Simulation summary

Task: estimate the SevenNet-l3i5 (machine-learned potential) result for Y₃Ru₂In [P4/mmm].
Answer: frequency of the lowest Γ-point optical mode (negative values denote imaginary frequencies) 46.87 1/cm

Task: estimate the PET-OMat-S (machine-learned potential) result for Nb₂WC₂ [R3m].
Answer: frequency of the lowest Γ-point optical mode (negative values denote imaginary frequencies) 92.97 1/cm

Task: estimate the HISS result for LiSi2P3 [Imm2].
Answer: frequency of the lowest Γ-point optical mode (negative values denote imaginary frequencies) 114.6 1/cm

Q: What does GGA-PBEsol give for Cr₇Ge [Pm3̄] (ε_biax = +0.5% in the (001) plane)?
A: The frequency of the lowest Γ-point optical mode (negative values denote imaginary frequencies) is 159.9 1/cm.

Task: estimate the GGA-PBEsol result for YInGa [P3m1].
Answer: frequency of the lowest Γ-point optical mode (negative values denote imaginary frequencies) 45.63 1/cm

Q: What does r²SCAN give for ordered Hg₀.₈Zn₀.₂S₀.₂Se₀.₈ [R3m] (with the lattice vectors of Cd₄ZnSSe₄)?
A: The frequency of the lowest Γ-point optical mode (negative values denote imaginary frequencies) is 14.41 1/cm.

Q: What does HSE12 give for K2Li2ZrSe4 [C2/m]?
A: The frequency of the lowest Γ-point optical mode (negative values denote imaginary frequencies) is 72.13 1/cm.

Q: What does HSE give for Ga₂SiS [I4̄2d]?
A: The frequency of the lowest Γ-point optical mode (negative values denote imaginary frequencies) is 84.55 1/cm.

Q: What does r²SCAN give for L12 TiAl3 [Pm-3m] (+4.5% shear strain between [110] and [001])?
A: The frequency of the lowest Γ-point optical mode (negative values denote imaginary frequencies) is 263.9 1/cm.

Q: What does HSE give for Cu₃Si₂ [R3̄m]?
A: The frequency of the lowest Γ-point optical mode (negative values denote imaginary frequencies) is 79.72 1/cm.

Q: What does PET-OMat-S (machine-learned potential) give for MgPb₂SnSe₄ [C2/m]?
A: The frequency of the lowest Γ-point optical mode (negative values denote imaginary frequencies) is 44.34 1/cm.

Task: estimate the r²SCAN+D3(BJ)-ATM result for InGaO₃ [Pcca] (with the lattice vectors of BiGaO₃).
Answer: frequency of the lowest Γ-point optical mode (negative values denote imaginary frequencies) -92.26 1/cm, one-third of the trace of the high-frequency dielectric tensor 4.512 and direction-averaged n(0) 2.124

Task: estimate the r²SCAN result for IrRh₇ [Fm3̄m].
Answer: frequency of the lowest Γ-point optical mode (negative values denote imaginary frequencies) 120.5 1/cm

Q: What does PET-MAD-S 1.6 (machine-learned potential) give for CaZn₂O₃ [P6₃mc]?
A: The frequency of the lowest Γ-point optical mode (negative values denote imaginary frequencies) is 19.36 1/cm, the direction-averaged lattice contribution to the thermal conductivity at room temperature is 10.08 W m⁻¹ K⁻¹, the lattice thermal conductivity perpendicular to the c axis at room temperature is 11.50 W m⁻¹ K⁻¹, the lattice thermal conductivity κ_L along c at room temperature is 7.236 W m⁻¹ K⁻¹ and the lattice thermal conductivity (κ_xx + κ_yy + κ_zz)/3 at room temperature with one isotope per element is 10.37 W m⁻¹ K⁻¹.

Q: What does r²SCAN give for ordered ZrSiTe₀.₅Se₀.₅ [P4mm]?
A: The frequency of the lowest Γ-point optical mode (negative values denote imaginary frequencies) is 83.57 1/cm.

Task: estimate the MACE-MPA-0 (machine-learned potential) result for SrCuGe₂ [R3̄m].
Answer: frequency of the lowest Γ-point optical mode (negative values denote imaginary frequencies) 95.00 1/cm